Simulation summary

When MoFe3Si2 (P4/mmm) is calculated with DFT (LDA), the energy of formation is -0.53 eV/atom. We ran DFT-PBEsol on Ti2W2Co2CuPt (Fmmm) and found that its energy of formation is -0.15 eV/atom. When Mg2PtCu (Fm-3m) is calculated with PET-MAD-S 1.6 (machine-learned potential), the energy of formation is -0.55 eV/atom. We ran PET-OMat-S (machine-learned potential) on In2Ga4P3Sb3 (P3m1) and found that its energy of formation is -0.19 eV/atom. When Pd4Zn2AgSn (P4/mmm) is calculated with PET-OMAD-S (machine-learned potential), the energy of formation is -0.43 eV/atom. When ordered PtS0.5Se1.5 (P-3m1) is calculated with hybrid DFT (HSE06) (remark: doubtful: it includes the strain energy of another functional's geometry), the energy of formation is -0.47 eV/atom. When Zr3PtRh2Zn3 (P-62m) is calculated with DFT (r2SCAN), the energy of formation is -0.75 eV/atom. We ran hybrid DFT (HSE06) on NiZnGe (Pmmm) and found that its energy of formation is -0.11 eV/atom. We ran PET-OMAD-S (machine-learned potential) on ordered In0.2Ga0.4Al0.4Sb (Imm2) and found that its energy of formation is -0.11 eV/atom. When MgZn4Te5 (I-4) is calculated with DFT (LDA) (remark: doubtful: it includes the strain energy of another functional's geometry), the energy of formation is -0.46 eV/atom. When SrPdAuAg (I-4m2) is calculated with hybrid DFT (HSE06) (remark: doubtful: it includes the strain energy of another functional's geometry), the energy of formation is -0.38 eV/atom. When MgYIr2In2 (P-3m1) is calculated with DFT (r2SCAN), the energy of formation is -0.49 eV/atom. We ran optB88-vdW on NbNiPt (C2/c) (remark: doubtful: it includes the strain energy of another functional's geometry) and found that its energy of formation is -0.50 eV/atom. We ran SevenNet-l3i5 (machine-learned potential) on Ba2AlNbO6 (Fm-3m) and found that its energy of formation is -2.88 eV/atom. We ran optB88-vdW on V2RhSi2 (P4/mbm) and found that its energy of formation is -0.46 eV/atom. We ran DFT (r2SCAN) on Na2CdGeSe4 (I-4) and found that its energy of formation is -0.85 eV/atom.